First-principles data

At the LAK level, ordered In0.4Al0.6P0.4As0.6 (R3m, #160) shows a theoretical E_gap of 1.64 eV. According to DFT (PBE), CeZr3 (Pm-3m) has a cell volume per atom of 24.4 Å3/atom. At the DFT (PBEsol) level, rock-salt AgF (Fm-3m) (-0.5% biaxial strain in the (110) plane) shows a density ρ of 7.248 g/cm³, an avg. NN distance r_NN of 2.428 Å, a shortest F–neighbor distance in the first coordination shell of 2.428 Å, a first-shell F bond distance (max.) of 2.447 Å and a lattice strain Δd/d_0 of the (110) planes of 1.071 %. Measurements on unstrained AgF (Fm-3m) find a density of 7.076 g/cm³ (293 K). According to DFT-LDA, GeO2 (Cc, #9) ((001) biaxial strain, ε_∥ = +1.5%, ε_⊥ = 0) (remark: doubtful) has a m_h* (harmonic average over directions) of 5.021 m0.